1. IrRhCoAl3 (P4mm), Ag substituting for Ir, 1 in 4: BLYP (remark: doubtful: it includes the strain energy of another functional's geometry) energy of substitution 2.38 eV
2. CrB-type NbB, Pt-for-Nb substitution, 1 out of 14: MACE-MPA-0 (machine-learned potential) energy of substitution 2.02 eV
3. Nb2V2C3 (R3m), N substituting for C (site 1 of 3), 1 in 12: HSE06 hybrid DFT energy of substitution -1.05 eV
4. Hf4NiSi (P4/mcc), Cu-for-Ni substitution, 1 out of 4: PET-OMat-S (machine-learned potential) energy of substitution 0.77 eV
5. Sn3GeSi10 (Cm), Ga-for-Si substitution (site 9 of 10), 1 out of 50: optPBE-vdW (remark: doubtful: it includes the strain energy of another functional's geometry) energy of substitution -0.23 eV
6. SrAu8Ag3 (Cm), Li-for-Ag substitution (next to 3 Ag, 12 Au and 1 Sr), 1 out of 9: AM05 (remark: doubtful: it includes the strain energy of another functional's geometry) energy of substitution -0.80 eV
7. Ti4GaC2S (P-6m2), Ge-for-Ga substitution, 1 out of 4: HSE06 hybrid DFT energy of substitution -0.31 eV
8. Cd2Zn3SSe4 (C2), Mg-for-Zn substitution (next to 1 S and 3 Se), 1 out of 9: r2SCAN meta-GGA energy of substitution -1.25 eV
9. Pd13Si2 (P-1), Bi-for-Si substitution, 1 out of 4: SevenNet-0 (machine-learned potential) energy of substitution 1.60 eV
10. Ag2FeSnSe4 (Pmn2_1), Pb-for-Sn substitution, 1 out of 4: r2SCAN meta-GGA energy of substitution 0.38 eV
11. Hf4SbAs2P (P-6m2), Ag substituting for Sb, 1 in 4: OFR2 (remark: doubtful: it includes the strain energy of another functional's geometry) energy of substitution 2.12 eV
12. L12 CrPt3 (Pm-3m), Cu-for-Cr substitution, 1 out of 8: r2SCAN+rVV10 (remark: doubtful) energy of substitution 0.77 eV
13. Sc5Si3 (P63/mcm), Ti substituting for Sc (8-fold site), 1 in 30: vdW-DF-cx (remark: doubtful: it includes the strain energy of another functional's geometry) energy of substitution 0.25 eV
14. beta-Ga2Se3 (Cc), Ti-for-Ga substitution (site 2 of 2), 1 out of 12: HSE06 hybrid DFT (remark: doubtful: it includes the strain energy of another functional's geometry) energy of substitution -0.77 eV
15. Ta2GaC MAX phase, Ir-for-Ta substitution, 1 out of 16: vdW-DF3-opt2 (remark: doubtful: it includes the strain energy of another functional's geometry) energy of substitution 2.22 eV
16. InAl3PAs3 (Pmm2), Zn-for-In substitution, 1 out of 4: r2SCAN meta-GGA energy of substitution 0.72 eV